- Ru<sub>3</sub>As<sub>7</sub>P<sub>5</sub> [P1, No. 1]: CAM-B3LYP B<sub>0</sub> 129 GPa